Simulation summary

| formula | space group | case | functional | remark | result |
|---|---|---|---|---|---|
| zincblende indium phosphide | F-43m, no. 216 | (V_{P}–C_{P}) defect complex, charge +2, Cs symmetry, local vibrational mode: the highest of 3, mainly a stretch of In-C | HSE06 at r2SCAN's lattice | - | harmonic wavenumber for a supercell of 64 lattice sites with single-k-point sampling 596 cm^-1 |
| fluorinated α-Al2O3(0001), with 15.3 bridging F per nm², then modified (O replaced by 2 F: 2.2 per nm²) | - | recoil ejection of AlF from the surface, T = 0 K, supercell area 1.37 nm², outward normal recoil of the whole AlF species, with its Al atom 1.34 Å deeper than the topmost atom and 4 Al–F bonds to the surface | PBEsol on r2SCAN geometries | not checked against measurements | unrelaxed binding energy of AlF (cost of removal as a neutral unit, all atoms fixed) 12.64 eV |
| tetragonal IrO2 (iridium oxide) | P42/mnm, no. 136 | germanium diffusing by the vacancy mechanism, on the Ir sublattice, in a pair with one Ir vacancy | RPBE on r2SCAN geometries | the same calculation in r2SCAN missed its lab check | Q at fixed vacancy concentration 4.09 eV |
| initially bare Cu(111), then modified (added Br: 6.1 per nm²) | - | recoil ejection of CuBr from the surface, kick along the outward normal to the group CuBr as a whole with ligands that it shared with its neighbours, which has 9 Cu-Cu and 2 Br-Cu bonds to the surface and whose Cu lies 2.03 Å below the highest atom, 0.66 nm² cell at 0 K | r2SCAN molecular dynamics | this method missed its lab check on differences between elements' cohesive energies; it passes close to another atom; the threshold for a recoil of one of its atoms alone could be quite different | recoil energy threshold 6.07 eV; ratio of the recoil energy threshold to the removal energy with atoms held fixed 1.28 |